| Crystal | Symmetry | Functional | Density-of-states mass of conduction electrons [m0] | Electron effective density of states (Nc) at 300 K [per cm³] | E_CB2 − E_CB1 [eV] | Effective mass of a hole (m*_h) [m0] | m*_DOS,h [m0] | Hole effective density of states (Nv) at 300 K [per cm³] |
|---|---|---|---|---|---|---|---|---|
| Li₂Ca(CO₃)₂ | R3̄ | r2SCAN+rVV10 | 2.3 | 8.9e+19 | 1.20 | 4.0 | 13 | 1.2e+21 |
| Fr₃Sr₂F₇ | I4/mmm | r²SCAN | 0.44 | 7.2e+18 | 1.11 | 7.8 | 18 | 1.8e+21 |
| K₃Sc₂RhO₆ | C2/m | r²SCAN | 9.2 | 7e+20 | 0.00 | 6.3 | 8.8 | 6.5e+20 |
| Li₂PbCeCl₈ | P1̄ | r2SCAN+rVV10 | 36 | 5.5e+21 | 0.14 | 4.2 | 6.0 | 3.7e+20 |